DFT results

Compound, Symmetry, Case, Method, Formation energy with the Fermi level at midgap [eV]
MgAs4, P4_12_12, "C_As, Wyckoff site 8b, x = 0.07, y = 0.68, z = 0.8, growth conditions minimizing the defect formation energy", r2SCAN with HSE06 band edges, 2.73